alpha-As2Te3 (C2/m), interstitial W; DD-RSH-CAM (remark: this charge state isn't settled); distance from the W atom to its nearest neighbour, Te (charge +4): 2.51 Å; distance from the W atom to its nearest neighbour, Te (charge +3): 2.50 Å; distance from the W atom to its nearest neighbour, As (charge +1): 2.55 Å; distance from the W atom to its nearest neighbour, As (charge 0): 2.55 Å